Calculations on Si3Sn2C (P321) with DFT (r2SCAN) yield a formation energy of 0.2 eV/atom.
With DFT (LDA), we obtain for Mg3ZnO4 (Pmmm) a volume of 9 Å³/atom.
With DFT (LDA), we obtain for the Mg2SnZn3S3Se3 (10-10) surface (P31m) (slab thickness = 18.1 Å) an ionization energy of 4.9 eV.
Calculations on a Cd_Ga center in In2ScGaO6 (R3) (1 in every 4 substituted) with DFT-PBEsol yield a computed widest gap near the Fermi level of 1.984 eV and a computed gap between filled and empty levels of 0.000 eV.